Calculations on TiAg (Pmma, #51) with HSE06 yield a density of states within about 0.4 eV of the Fermi energy of 0.562 states/eV per atom, a spin polarisation of the electronic states near the Fermi level of -0.75 % and a maximum spin magnetic moment on a single atom of 1.342 Bohr magnetons.
Calculations on a two-dimensional structure of CrSCl (180°-twisted bilayer, Cl-on-Cl stacking) with LAK (remark: doubtful) yield a CBM depth below vacuum of 5.65 eV.
With PBEsol+DMFT, we obtain for LaWFe (Imma, #74) a largest long-lived d-shell local moment in the paramagnetic state of 0.656 Bohr magnetons, a largest instantaneous d-electron local moment of 1.958 Bohr magnetons and a quasiparticle mass enhancement of 1.481.
With RPA@r²SCAN, we obtain for MoRuSi (P-6m2) a formation energy per atom of -0.30 eV/atom.
With r²SCAN+rVV10, we obtain for ZnIn₂GeAs₂P₂ (Fmm2, #42) (periodic 1/1 multilayer) a calculated E_g of 0.65 eV.
With PBEsol, we obtain for NaAgCdS2 (P3m1) a volume of 21.2 Å³/atom.
Calculations on BaAuSn (Pnma, #62) with HSE06 yield a density of states within about 0.4 eV of the Fermi energy of 0.514 states/eV per atom.
With PBEsol, we obtain for ZrTiPt₂Si₄ (C2/m, #12) (periodic 2/2 multilayer) a density of states within about 0.4 eV of the Fermi energy of 0.308 states/eV per atom.